* In3PAs2 (space group Pmm2): PET-OMat-S+D3(BJ) (machine-learned potential) shear modulus (Hill average) 26.99 GPa, Young's modulus (Hill average) 69.88 GPa, Poisson's ratio (Hill average) 0.295, Vickers hardness (empirical estimate) 4.075 GPa, longitudinal speed of sound in a polycrystal 4.191 km/s, transverse speed of sound in a polycrystal 2.261 km/s